Compound & Symmetry & System & Theory & Remark & Energy of substitution [eV] \\
\hline
trigonal PdTl₂F₆ & P3̄m1 & Pb substitutional on Tl (Pb(Tl)), substituted fraction x = 1/6 & DFT (PBEsol) & - & -0.7 \\
monoclinic Sn₃Ge₅Si₄ & Cm & Sb substitutional on Sn (Sb(Sn)) (next to 3 Ge and 1 Sn), substituted fraction x = 1/9 & DFT (r2SCAN) & doubtful & 0.3 \\
Mg3Y3PtSi2 & P31m & As substituting for Si, 1 in 12 & r2SCAN+D3(BJ)-ATM+SOC & - & -1.5 \\
trigonal TaSn₂SSe₅ & P3m1 & Sb substitutional on Sn (Sb(Sn)) (next to 6 Se), substituted fraction x = 1/8 & r2SCAN+D3(BJ) & - & 0.9 \\